Simulation summary

Crystal	Symmetry	Case	Functional	Remark	Theoretical band gap [eV]	experimental value
Pt₈Al	I4/mmm	under uniaxial strain of -3% in the [001] direction	PBEsol	-	0.00	-
beta-stannous selenide	-	-	LDA	doubtful: the k-points may have missed a band edge, or a crossing of bands	0.28	SnSe (orthorhombic distorted rocksalt): band gap = 0.9 eV
BaBi	P-6m2	-	HSE06	-	0.00	-
LiYbTe₂	P4/mmm	-	TASK	4f levels left out	0.77	-
As₂SeSBr₂	Pm	-	rVV10	-	1.01	-
TiMoReSe₆	Cm	(010) biaxial strain, ε∥ = -3.6%, ε⊥ = 0	r2SCAN+rVV10	-	0.00	-
Ga₆N₂P₃Sb	Pm	-	r2SCAN	-	0.00	-
BaIr2Ga5	Immm	+3% shear strain between [001] and [100]	r2SCAN	-	0.00	-
FeTi2Te4	C2/m	-	HSE06	-	0.00	-
Ni₈As₂P	C2/m	biaxial ε∥ = -0.8%, (001) plane	HSE06	-	0.00	-
Cu₆InSn	P-6m2	biaxial ε∥ = -0.75%, (0001) plane	PBEsol	-	0.00	-
NbMoSi2C4	P3m1	P3m1 order with 30% unlike pairs	HSE06	-	0.00	-